Task: estimate the HSE06 result for rhombohedral As1 Cd1 Ga1 Se1 (space group R3m) (on the lattice of CdInAsSe).
Answer: theoretical band gap 0.32 eV

Task: estimate the PBEsol result for tetragonal Cs1 K1 Te1 (space group P4/nmm).
Answer: mean electron effective mass 0.25 electron masses